Computed values

formula & symmetry & method & result \\
\hline
rock-salt mercury monoxide & Fm-3m & rMS-RPBEl & density of states within about 0.4 eV of the Fermi energy 0.389 states/eV per atom \\
NiS & Fm-3m & HSE06 & density of states within about 0.4 eV of the Fermi energy 0.501 states/eV per atom; largest normal-mode wavenumber at the simulation cell's Brillouin-zone center 300.5 cm^-1 \\